Pr(HF)(BF4)2F [P21/m] by DFT-HSE06 -> high-frequency dielectric constant 1.94, optical index n 1.39, birefringence 0.007, electronic zero-frequency reflectivity R(0) 0.027, electronic polarizability volume 9.77 Å³ per formula unit